Calculated properties

| compound | space group | system | theory | remark | result |
|---|---|---|---|---|---|
| the reaction Rh(acac)(cod)* → Rh(acac)* + cod* on Rh(111) precovered with 5.1 O per nm² | - | 1.57 nm² cell, acac: acetylacetonate, cod: 1,5-cyclooctadiene | RPBE//rev-vdW-DF2 | the barrier may be far too high, as the path may not begin at the reactant's lowest pose; only an estimate, as no saddle converged; the reactant is unbound in this method, so this means little | activation barrier from the adsorbed reactant 2.10 eV |
| non-crystalline In–Ga–Zn oxide with [In]:[Ga]:[Zn] = 4:1:1 | - | O atom (bonded to 4 In; 3.83 Å from the defect) at interstitial H (charge -1; as a hydroxyl; nearest metals In at 2.4 Å, Ga at 2.5 Å, In at 2.5 Å, In at 2.6 Å and Zn at 2.7 Å) | HSE06 on r²SCAN geometries | such values missed their lab check; a learned potential made the glass; it may ionize in a larger cell; metals trap two of the electrons, and in HSE06 such forms are almost never as stable as charge +1; includes a lasting rearrangement of the glass; the sign means little, as η is near 1 | quadrupole coupling C_Q of ¹⁷O 1.85 MHz |
| amorphous Al$_2$O$_3$ with an amorphous ZrO$_2$ overlayer | - | Al atom (bonded to 5 O at 1.81 to 2.05 Å; 1.8 Å from the defect's centre; 1.7 Å into the amorphous Al2O3 from the interface) at an O vacancy (charge +1; spin moment 1 μB; 0.1 Å into the amorphous Al2O3 from the interface) in a stack | r²SCAN ΔSCF on HSE06 geometries | atoms' shifts narrowly missed their lab check; one small model of the interface; the mean of any spin-split line; atoms move off their sites; the defect has rebonded away from its first site; the frozen core made Al's shifts 12% off in test molecules | core-level Al 2p binding-energy shift (relative to the mean line inside the amorphous Al2O3 without the defect) 0.47 eV |
| GaN (0001) bearing three Cl atoms for each four Ga atoms of the top layer | - | recoil ejection of N from the surface, T = 0 K, cell area A = 1.05 nm², outward recoil ⊥ surface, N bound to 4 substrate Ga atoms, height −2.76 Å relative to the topmost atom | r²SCAN+rVV10 on r²SCAN geometries | not checked against measurements | frozen-atom removal energy (to take neutral N far away with every atom frozen) 8.80 eV |
| β-Si$_3$N$_4$(0001), surface coverage 6.0 NH$_2$ nm⁻² and 6.0 NH nm⁻² | - | reaction N-SiH2(NEt2)* + NH2 → N-SiH(NH2)(NEt2)* + H (ligand's substitution by a radical; following N-H* + SiH2(NEt2)2 → N-SiH2(NEt2)* + HNEt2; the grafted Si is bonded to one NH of the surface), 1.50 nm² slab cell | transition-state theory on HSE06-D3(BJ)//r²SCAN+rVV10 with a CCSD(T) cluster correction | not checked against measurements; a barrierless path may exist; a higher saddle may lie on the way; a lower path may exist; an electron probably moves on adsorption; the surface has already gained unpaired spins | log10 of the rate constant of crossing the barrier in s⁻¹ (from the adsorbed state, 100 °C) 5.8; log10 of the rate constant of crossing the barrier in s⁻¹ (from the adsorbed state, 200 °C) 7.4; log10 of the rate constant of crossing the barrier in s⁻¹ (from the adsorbed state, 300 °C) 8.4; log10 of the rate constant of crossing the barrier in s⁻¹ (from the adsorbed state, 400 °C) 9.2 |
| zinc-blende ZnSe | F-43m | Pb on Zn's site, in its lowest form at each charge | DD-r²SCAN | not checked against measurements | transition level above valence band (+1/0) 1.04 eV; pressure coefficient of the transition level's height above the valence band (+1/0) 13 meV/GPa; pressure coefficient of the transition level's depth below the conduction band (+1/0) 57 meV/GPa |
| Ir | Fm$\bar{3}$m, no. 225 | (7 5 $\bar{1}$) face, vicinal to (110), no surface reconstruction | RPBE on rescaled PBEsol geometries | not checked against measurements | work function 4.82 eV |
| a bilayer of GaSe-type GaInTe2 (Te-Ga-In-Te from the bottom) on GaSe-type GaInTe2 (Te-In-Ga-Te from the bottom) midway between AbbA BccB and AbbA CaaC stacking | - | sites lettered from the bottom, anions in capitals | optB86b-vdW | not checked against measurements; sensitive to the choice of valence shells | energy relative to AbbA BccB stacking 24.20 meV per unit cell; interlayer spacing between the facing atomic planes 3.488 Å |
| aqueous conversion of [Sn(HPO4)(OH)3(H2O)2]⁻ (octahedral, singlet, ligand bound by 1 phosphoryl O, protonated at phosphoryl O) to [Sn(H2PO4)(OH)4(H2O)]⁻ (octahedral, singlet, ligand bound by 1 phosphoryl O, protonated at phosphoryl O ×2) | - | balanced by liquid water; ligand, in any protonation state: phosphate | ωB97M-V/SMD//B3LYP-D4 with 12 explicit outer waters and a learned potential's vibrations | not checked against measurements; unsure by about 10 kJ/mol | standard Gibbs energy change at 25 °C 1.0 kJ/mol |
| amorphous In-Ga-Zn oxide (In:Ga:Zn = 2:1:2) | - | Zn atom (bonded to 5 O; 3.88 Å from the defect) at an O vacancy with one H 2.9 Å away (charge -1; as H on metal; the missing O was bonded to 2 Ga and 1 Zn; the metals nearest to the vacant site are In at 2.1 Å, In at 2.1 Å, Zn at 2.2 Å, Zn at 3.3 Å and Ga at 3.4 Å) | HSE06 on r²SCAN geometries | such values missed their lab check; a learned potential made the glass; it may ionize in a larger cell; metals trap two of the electrons, and in HSE06 such forms are almost never as stable as charge +1; includes a lasting rearrangement of the glass | quadrupole coupling C_Q of ⁶⁷Zn -19.2 MHz |
| bare TiN(100) surface | - | surface Ti atom (bonded to 5 N, and to Br of the adsorbate; 0.1 Å above the adsorbate-free surface's top heavy atom; one of 2 alike) beside reacted Br2 (split into 2 × Br (on Ti)), coverage = 0.86/nm2 | PBEsol ΔSCF on r²SCAN+rVV10 geometries | its lab check passed, but had no case like this; its calibration, in a metal, may not carry over; other products may be lower | core-level Ti 2p3/2 binding energy (from the Fermi level, calibrated to one measured line) 455.15 eV |
| 4H-SiC | P6$_3$mc, no. 186 | substitutional aluminum on the silicon site adjacent to substitutional boron on the silicon site (AlSi–BSi), lowest-energy configuration for each charge state | DD-r²SCAN | the pair may not be bound; not checked against measurements | relaxation volume (charge -2, Fermi level at the valence band top) -2.0 Å³; relaxation volume (charge -2, Fermi level at the conduction band bottom) -3.0 Å³; slope of the formation energy with tensile biaxial strain in the (001) plane (charge -2, Fermi level at the valence band top) 119 meV/%; slope of the formation energy with tensile strain under uniaxial stress along [100] (charge -2, Fermi level at the valence band top, minimum over orientations) 43 meV/%; slope of the formation energy with tensile strain under uniaxial stress along [100] (charge -2, Fermi level at the valence band top, maximum over orientations) 53 meV/% |
| transition state in the aqueous oxidation of the Si-H bond of Si-H on the dimer of a nine-atom cage cut from Si(100) and capped with H (a cluster model of silicon) by peracetic acid | - | 3 further explicit waters, etchant at 1 mol/L, one-step oxidation; at this point: Si-O forms, H-O forms, Si-H breaks, O-O breaks and H transfer | B3LYP-D4/C-PCM | - | Si-H distance (bond to the leaving group) 1.557 Å; magnitude of the imaginary frequency 571 cm-1; Si-O distance (forming bond) 1.814 Å; angle between the forming bond and the bond to the leaving group 63 degrees |
| H_i in the interfacial region of SiO$_2$ on Ge(001) | - | amorphous SiO$_2$ layer, 2.4 Å away from interface 2, bonded to 1 oxygen when the charge is +1 and to 1 hydrogen when it is -1 | HISS | one site in one model; shallow levels aren't counted; the defect moves or rebonds away from this site; its depth differs with its charge | stable charge with the Fermi level at the VBM of Ge 1 e; stable charge with the Fermi level at the CBM of Ge -1 e |
| HfC | Fm$\bar{3}$m, no. 225 | vacancy-assisted nickel migration, substituting for Hf, as a complex with a vacant Hf site | DFT-r2SCAN | this method missed its lab check; a lower path may be missing | activation energy of diffusion at a fixed vacancy concentration 2.44 eV |
| GaAs | F-43m | in shear on (111) along [1-10], other stresses relaxed | DFT-r2SCAN | - | true shear stress (at 21% shear strain) 6.55 GPa; true shear stress (at 24.5% shear strain) 7.05 GPa; true shear stress (at 28% shear strain) 7.29 GPa; true shear stress (at 31.5% shear strain) 7.37 GPa; true shear stress (at 35% shear strain) 7.23 GPa; true shear stress (at 38.5% shear strain) 6.91 GPa |